HSE06 gives a C dangling bond (backed by three Si, a C adatom over a second-layer C) with B in place of the C near the interface of SiO2 on the polar faces of 4H-SiC (0.4 Å into a-SiO2 from interface 1, SiO2/4H-SiC(0001) (Si face)) (remark: one site in one model) a net spin polarization N↑ − N↓ in charge state -1 of 1 μ_B, a shortest bond length of the B atom, to Si, charge state -1 of 2.096 angstrom, an atomic charge of B in the intrinsic atomic orbital basis, charge state -1 of -0.68 e and a max. Hirshfeld spin per atom (B, q = -1) of 0.68 μ_B.
HSE06 predicts that an N dangling bond (backed by two Ga and one Al) with added H near the interface of Si3N4 on the polar faces of Al0.25Ga0.75N (1.0 Å into the Al0.25Ga0.75N from interface 2, the N face, (000-1), of Al0.25Ga0.75N against Si3N4) (remark: one site in one model) has a net spin polarization N↑ − N↓ in charge state 0 of 0.00 μ_B.
HSE06 gives an O vacancy with added Cl near the interface of amorphous La2O3 on amorphous SiO2 (0.5 Å into the amorphous La2O3 from interface 1) (remark: one site in one model; its depth differs with its charge) a net spin polarization N↑ − N↓ in charge state 0 of 1 μ_B, a shortest bond length of the Cl atom, to La, charge state 0 of 2.878 angstrom, an atomic charge of Cl in the intrinsic atomic orbital basis, charge state 0 of -0.36 e and a max. Hirshfeld spin per atom (Si, q = 0) of 0.67 μ_B.
HSE06 gives an O-vacancy defect with NH added, near the a-SiO2/a-InGaZnO4 heterointerface (1.3 Å deep in a-InGaZnO4, measured from interface 1) (remark: one site in one model; the passivant doesn't stay bonded at the defect; the defect moves or rebonds away from this site) a net spin polarization N↑ − N↓ in charge state +6 of 0.00 μ_B.
HSE06 predicts that In vacancy decorated with 3 H atoms near the amorphous HfO2/amorphous In2O3 interface (3.0 Å deep in a-In2O3, measured from interface 1) (remark: one site in one model) has a net spin polarization N↑ − N↓ in charge state +1 of 1 μ_B and a max. Hirshfeld spin per atom (O, q = +1) of 0.62 μ_B.
HSE06 gives Sn on Ga's site with added H near the interface of amorphous Al2O3 on amorphous InGaZnO4 (2.5 Å into the amorphous InGaZnO4 from interface 2) (remark: one site in one model) a net spin polarization N↑ − N↓ in charge state +1 of 1 μ_B and a max. Hirshfeld spin per atom (Sn, q = +1) of 0.41 μ_B.
HSE06 gives a V_Ge center in the near-interface region of SiO2-on-Si0.5Ge0.5(001) with Si0.5Ge0.5 strained in plane to Si (Si0.5Ge0.5 side of interface 1, d = 3.7 Å, NN = 1 Ge + 3 Si) (remark: one site in one model) a net spin polarization N↑ − N↓ in charge state -2 of 0.00 μ_B and a d(Si–Si), shortest across the vacancy in the -2 charge state of 2.49 angstrom.
HSE06 predicts that interstitial In near the interface of amorphous HfO2 on amorphous In3GaZn2O8 (1.0 Å into the amorphous HfO2 from interface 1, bonded to 4 O at charge +3, bonded to 1 In + 3 O at charge +1) (remark: one site in one model) has a net spin polarization N↑ − N↓ in charge state +1 of 0.00 μ_B, a shortest bond length of the In atom, to O, charge state +1 of 2.081 angstrom and an atomic charge of In in the intrinsic atomic orbital basis, charge state +1 of 0.62 e.
HSE06 predicts that a Si vacancy near the interface of Si4O5N2 on Si(001) (2.1 Å into the Si from interface 1, at a site bonded to 4 Si) (remark: one site in one model) has a net spin polarization N↑ − N↓ in charge state -2 of 0.00 μ_B and a d(Si–Si), shortest across the vacancy in the -2 charge state of 2.65 angstrom.
HSE06 gives gallium vacancy near the heterointerface of pseudomorphic Al0.25Ga0.75N grown on GaN(0001) (Al0.25Ga0.75N side of interface 2, which is the N-polar (000-1) face of GaN, 1.0 Å in, 4 N nearest neighbours) (remark: one site in one model) a net spin polarization N↑ − N↓ in charge state -2 of 1 μ_B, a d(N–N), shortest across the vacancy in the -2 charge state of 3.47 angstrom and a max. Hirshfeld spin per atom (N, q = -2) of 0.74 μ_B.
r²SCAN+rVV10 gives one Ta atom on free-standing pristine monolayer 1H-MoS2, at 4% biaxial tension (at its deepest site) a M_tot of 1 μ_B.
HSE06 gives V_Si near the SiO2/Si0.25Ge0.75(001) interface (Si0.25Ge0.75 strain-relaxed) (1.0 Å into the Si0.25Ge0.75 from interface 1, at a site bonded to 1 Ge + 1 O + 2 Si) (remark: one site in one model) a net spin polarization N↑ − N↓ in charge state +2 of 0.00 μ_B and a shortest distance between neighboring atoms across the vacancy, O-Si, charge state +2 of 1.67 angstrom.
HSE06 predicts that a single Zr atom adsorbed on a suspended 2H-MoSe2 monolayer (remark: the same atoms are lower as another defect; such sites, shapes and spins missed their lab check) has a total spin moment, charge state +2 of 2 μ_B, a dNN(Zr–Se), q = +2 of 2.61 angstrom, a height of zirconium above the surface atomic plane of the 2D layer (charge state +2) of 1.72 angstrom, a Bader charge of the Zr atom in charge state +2 of 1.40 e, a total spin moment, charge state +1 of 3 μ_B and a dNN(Zr–Se), q = +1 of 2.60 angstrom.
HSE06 gives a single Re atom adsorbed on a suspended 2H-MoS2 monolayer (remark: the same atoms are lower as another defect; such sites, shapes and spins missed their lab check) a total spin moment, charge state +2 of 5 μ_B, a dNN(Re–S), q = +2 of 2.38 angstrom, a height of rhenium above the surface atomic plane of the 2D layer (charge state +2) of 1.43 angstrom, a Bader charge of the Re atom in charge state +2 of 1.02 e, a total spin moment, charge state +1 of 6 μ_B and a dNN(Re–S), q = +1 of 2.65 angstrom.
HSE06 predicts that an adatom of Cr on free-standing monolayer 1T-HfS2 (remark: may be a broken-symmetry spin state; such sites, shapes and spins missed their lab check) has a total spin moment, charge state -1 of 3 μ_B and a total spin moment, charge state -2 of 2 μ_B.
HSE06 predicts that O-site N near the a-Al2O3/a-InGa3Zn2O8 interface (site with 2 Ga and 2 Zn neighbors in amorphous InGa3Zn2O8, 2.5 Å away from interface 1) (remark: one site in one model) has a net spin polarization N↑ − N↓ in charge state +2 of 1 μ_B, a shortest bond length of the N atom, to O, charge state +2 of 1.302 angstrom, an atomic charge of N in the intrinsic atomic orbital basis, charge state +2 of -0.40 e and a max. Hirshfeld spin per atom (O, q = +2) of 0.45 μ_B.